First-principles data

## In5GaP3As3 in Pm, neutral In vacancy (site 2 of 5), 24-atom cell, from the pure elements
PBEsol results
remark: doubtful
E_form: 3.11 eV